Within r2SCAN, a neutral Pt antisite on the Si site (Pt_Si) (site 4 of 8) in monoclinic NiPtTi6Si8 [Pm] (32 atoms per supercell) is found to have an electronic DOS in a window of about ±0.4 eV centered on the Fermi energy of 0.590 states/eV per atom.
Within r2SCAN, Sb substituting for Bi (next to 4 Se and 2 Te) in Bi3TeSe3 [P21/m] (1 in 12) is found to have an electronic DOS in a window of about ±0.4 eV centered on the Fermi energy of 0.282 states/eV per atom.